{"compound": "individual Cr atom on the (0001) surface of Co", "method": "RPBE", "remark": "functionals disagree on its spin", "shortest distance to an Co atom at the transition state of the lowest-barrier hop [Å]": 2.43, "perpendicular height at the transition state for the most favourable hop, referenced to the clean surface's highest atom [Å]": 2.02, "q_Bader(TS), lowest-barrier hop [e]": 0.49, "unsigned Hirshfeld spin moment of the adatom in the transition state for the easiest hop [Bohr magnetons]": 4.30}